DFT results

[PBEsol] Zr2CoNiGe2 (space group Pmc21): formation energy = -0.8 eV/atom
[HSE06] LaRhGe (space group P63/mmc) (remark: doubtful: it includes the strain energy of another functional's geometry): formation energy = -1.0 eV/atom
[r²SCAN+D3(BJ)] HfZrVS6 (space group Cm): formation energy = -1.6 eV/atom
[PET-OMat-S (machine-learned potential)] Cd6TeS4Se (space group Cm): formation energy = -0.6 eV/atom